First-principles data

r²SCAN predicts that the (001) CdMgBaTe3 surface (Cmcm) (remark: may be polar) has a surface energy per unit area of 0.52 J m⁻². r2SCAN+rVV10 gives the (201) In2BiO3F3 surface (Pnma) a surface energy per unit area of 0.92 J m⁻².